r²SCAN predicts that KOsTeO₆ (P312) has an in-plane (ab) electron effective mass of 1.2 m_e.
r²SCAN+rVV10 predicts that C₈H₁₅FN₆O₄S (P1̄) has an electron effective mass in a direction tilted 2 degrees from the a axis of 2.1 m_e and a conduction-band effective mass at 13° to the b direction of 24 m_e.
r²SCAN gives Cd2ZrF8 (I-42m) an in-plane (ab) electron effective mass of 0.60 m_e and an electron effective mass me* along the c direction of 0.58 m_e.
r²SCAN+rVV10 predicts that KLiYCl₅ (C2/c) has an effective mass of electrons at an angle of 5° to the crystallographic c axis of 0.77 m_e, an effective electron mass at 5° to the a* axis of 5.0 m_e and an effective electron mass in the b direction of 29 m_e.